Simulation summary

crystal, symmetry, case, method, result
hexagonal PtAu, No. 194, -, MS2, density of states within about 0.2 eV of the Fermi level 0.583 states/eV per atom; mean Fermi velocity 6.359 10⁵ m/s; energy relative to the CuPt type structure 18.28 meV/atom
orthorhombic TiTaGe, No. 59, -, HSE06, density of states within about 0.2 eV of the Fermi level 0.464 states/eV per atom
monoclinic Ca2N2H, No. 15, in the Ba2N2H lattice, MVS, density of states within about 0.2 eV of the Fermi level 0.595 states/eV per atom
tetragonal Ti4Zn, No. 139, -, AM05, density of states within about 0.2 eV of the Fermi level 1.173 states/eV per atom
trigonal LuMn2O6, No. 162, -, HSE06, density of states within about 0.2 eV of the Fermi level 0.329 states/eV per atom; spin polarisation near the Fermi level 100 %; largest spin moment on one atom 2.571 μB
tetragonal AgCu5, No. 123, P = 10 GPa, PBEsol, density of states within about 0.2 eV of the Fermi level 0.288 states/eV per atom
trigonal Hf2TaSe3Te3, No. 156, -, TM, density of states within about 0.2 eV of the Fermi level 0.416 states/eV per atom
hexagonal Co6SiGe2, No. 189, -, PBEsol, density of states within about 0.2 eV of the Fermi level 1.351 states/eV per atom; spin polarisation near the Fermi level -56.71 %; shear modulus (Hill average) 81.92 GPa; Young's modulus (Hill average) 216.9 GPa; elastic constant C11 345.4 GPa; elastic constant C12 207.2 GPa